Calculated properties

Q: What does HSE06 hybrid DFT give for YTe$_2$ (P4/nmm, no. 129)?
A: The calculated SOC-corrected band gap is 0.00 eV.

Q: What does r2SCAN+rVV10 give for BaAg$_2$Sb$_2$ (I4/mmm, no. 139)?
A: The calculated SOC-corrected band gap is 0.00 eV.

Q: What does HSE06 hybrid DFT give for LiAgPb$_2$Br$_6$ (R3, no. 146)?
A: The calculated SOC-corrected band gap is 3.11 eV and the calculated smallest direct gap including spin–orbit coupling (SOC) is 3.11 eV.

Task: estimate the r2SCAN meta-GGA result for UCr₂Ag₂Se₆ (#12).
Answer: calculated SOC-corrected band gap 0.00 eV

Task: estimate the HSE06 hybrid DFT result for Ca$_2$AuP (Amm2, no. 38).
Answer: calculated SOC-corrected band gap 0.00 eV

Task: estimate the HSE06 hybrid DFT result for Ba$_3$Cu$_2$Sb$_4$ (C2/m, no. 12).
Answer: calculated SOC-corrected band gap 0.19 eV

Task: estimate the r2SCAN meta-GGA result for Sc3Pt2Ga3 (P-62m).
Answer: calculated SOC-corrected band gap 0.00 eV

Task: estimate the r2SCAN meta-GGA result for Ba$_2$PtGa$_3$ (Pmm2, no. 25).
Answer: calculated SOC-corrected band gap 0.00 eV

Task: estimate the r2SCAN+U result for CeAl2AmO6 (Imm2).
Answer: calculated SOC-corrected band gap 0.00 eV

Q: What does r2SCAN meta-GGA give for Ta$_7$Cr (R$\bar{3}$m, no. 166)?
A: The calculated SOC-corrected band gap is 0.00 eV.

Task: estimate the r2SCAN meta-GGA result for Gd3Mg3AuTl2 (P-62m).
Answer: calculated SOC-corrected band gap 0.00 eV

Task: estimate the r2SCAN meta-GGA result for TiPt$_6$Zn$_5$ (C2/m, no. 12).
Answer: calculated SOC-corrected band gap 0.00 eV